First-principles data

Compound; Symmetry; Method; Nearest neighbours (Sr–Cl) [Å]; Nearest neighbours (Yb–As) [Å]
Sr2YbAsCl3; P4/mmm, tetragonal; r2SCAN+rVV10; 2.92; 2.92